First-principles data

Formula  System  Functional  Remark  Result
bare Ta(110) surface  ordered monolayer of the thiol C11H24S (R-SH → RS* + ½ H2, R = undecyl), packing density 3.72 molecules/nm², 2 per supercell  r2SCAN+rVV10 on rev-vdW-DF2 geometries  this kind of calculation missed its lab check; such changes were mostly too negative  work function shift ΔΦ on coating -2.23 eV
unmodified ZrO2(001) in the monoclinic phase  ordered monolayer of the amine C18H39N (R-NH2 → RNH2*, R = octadecyl), packing density 3.73 molecules/nm², 1 per supercell  rev-vdW-DF2  this kind of calculation missed its lab check; such changes were mostly too negative; the surface may rebuild to a lower form  WF shift vs. uncoated substrate (flat-band vacuum-level step) -2.30 eV
bare Rh(111) surface  ordered monolayer of the carboxylic acid C12H24O2 (R-COOH → RCOO* + ½ H2, R = undecyl), packing density 4.02 molecules/nm², 1 per supercell  BEEF-vdW on rev-vdW-DF2 geometries  this kind of calculation missed its lab check; such changes were mostly too negative  work function shift ΔΦ on coating -1.28 eV
uncoated TiN(100) substrate  ordered monolayer of the sulfonic acid C18H38O3S (R-SO3H → RSO3* + ½ H2, R = octadecyl), packing density 4.48 molecules/nm², 2 per supercell  r2SCAN+rVV10 on rev-vdW-DF2 geometries  this kind of calculation missed its lab check; such changes were mostly too negative  work function shift ΔΦ on coating 0.89 eV